Calculated properties

| Compound | Space group | Theory | Net magnetic moment [μB per atom] |
|---|---|---|---|
| TlCu2S2 | I4/mmm | r2SCAN+rVV10 | 0.0 |
| RaBaS<sub>2</sub> | R-3m | HSE06 | 0.0 |
| BaHg<sub>2</sub>Tl<sub>6</sub> | P4/mmm | r2SCAN+rVV10 | 0.0 |
| AgAl<sub>4</sub> | P-3m1 | PBEsol | 0.0 |
| wolframite-type gallium niobate | - | r2SCAN+rVV10 | 0.0 |
| Al<sub>2</sub>CrO<sub>6</sub> | R3m | r2SCAN | 0.0 |
| CuMgCl<sub>3</sub> | R-3c | r2SCAN | 0.0 |
| KNbB<sub>2</sub>O<sub>6</sub> | Pna2<sub>1</sub> | r2SCAN+rVV10 | 0.0 |
| LaC<sub>6</sub> | R-3m | r2SCAN | 0.0 |
| Ti<sub>2</sub>ReTc<sub>5</sub> | R-3m | r2SCAN | 0.0 |
| RbI3 | Fmmm | rev-vdW-DF2 | 0.0 |
| InGaTeO6 | P312 | r2SCAN | 0.0 |
| ilmenite CdTiO3 | R-3 | r2SCAN | 0.0 |
| hafnium tin carbide (Hf<sub>2</sub>SnC) | R-3m | r2SCAN | 0.0 |
| zinc indium sulfide (ZnIn<sub>2</sub>S<sub>4</sub>) | R3m | HSE06+D3 | 0.0 |
| RhSiP | F-43m | PBEsol | 0.0 |
| LiTaMoO<sub>6</sub> | P31c | LDA | 0.0 |
| NiGaSb | F-43m | r2SCAN | 0.0 |
| zirconium tritelluride (ZrTe<sub>3</sub>) | P2<sub>1</sub>/m | optB86b-vdW | 0.0 |
| KSn<sub>2</sub>S<sub>4</sub> | C2/m | r2SCAN | 0.0 |
| HfSb<sub>2</sub>O<sub>6</sub> | P3 | r2SCAN+rVV10 | 0.0 |
| ZrMoTc<sub>2</sub> | Fm-3m | r2SCAN | 0.0 |
| CaAuH | P6<sub>3</sub>/mmc | r2SCAN | 0.0 |
| Li<sub>3</sub>Al<sub>5</sub> | Cmmm | r2SCAN | 0.0 |
| Na<sub>2</sub>TiO<sub>3</sub> | C2/m | r2SCAN | 0.0 |
| TcAl<sub>3</sub>B<sub>8</sub> | Fmmm | r2SCAN | 0.0 |
| Pb<sub>2</sub>HgS<sub>2</sub>I<sub>2</sub> | C2/m | r2SCAN+rVV10 | 0.0 |
| ZrCr<sub>2</sub>H<sub>4</sub> | I4<sub>1</sub>/a | r2SCAN | 0.0 |
| LaIrI | P-3m1 | r2SCAN+rVV10 | 0.0 |
| NaBaP | P4/nmm | r2SCAN | 0.0 |
| cotunnite-type lead bromide | Pnma | r2SCAN+rVV10 | 0.0 |
| post-perovskite calcium titanate | - | HSE06 | 0.0 |